| Formula | Space group | Case | Method | Remark | Result |
|---|---|---|---|---|---|
| adsorbate-free Co(0001) | - | O atom (bonded to Mo, and to 3 Co of the surface) of intact adsorbed MoOCl4, coverage 1.19 × 10¹⁴ cm⁻² | r2SCAN ΔSCF on r2SCAN+rVV10 geometries | not checked against measurements; at best metastable, as a reacted form is lower | ΔBE(O 1s) vs. O bonded to Mo in MoOCl4(g) (adsorbate-free surface work function Φ added) -3.67 eV; O 1s BE shift, initial-state part (adsorbate-free surface WF added, reference: O bonded to Mo in gas-phase MoOCl4) -1.07 eV; O 1s BE shift due to final-state effects, referenced to O bound to Mo in MoOCl4 vapor (WF of the adsorbate-free surface added to the BE) -2.60 eV |
| α-aluminum oxide | R-3c, no. 167 | N_{O} center, total spin moment of 1 μB in the +4 charge state and 0 μB in the +3 charge state | HSE | it has rearranged away from the named sites; the same atoms are lower as another defect; an unsure charge correction; such barriers missed their lab check, and real ones can be far lower | hole capture barrier Eb (classical, CCD, initial charge state q = +3) 0.35 eV |